initially bare bixbyite-type Y2O3(111) after O → 2 Br exchange at 0.5 O sites per nm², 1.94 nm^2 surface supercell | r2SCAN+rVV10 (remark: from a provisional projection) | initial mean ICOHP of intact Y–O backbonds, surface Y later bonded to 1 added Br: -3.67 eV | final-state average ICOHP of the unbroken back bonds to O of surface Y atoms having 1 added Br neighbors: -3.74 eV
initially clean amorphous Al2O3 with 7.2 O atoms per nm² replaced by S, 1.11 nm^2 surface supercell | r2SCAN+rVV10 (remark: a rebuilt layer, which a real surface needn't reach; from a provisional projection; one patch of a glass that a learned potential made) | initial mean ICOHP of intact Al–O backbonds, surface Al later bonded to 1 added S: -5.88 eV | final-state average ICOHP of the unbroken back bonds to O of surface Al atoms having 1 added S neighbors: -5.81 eV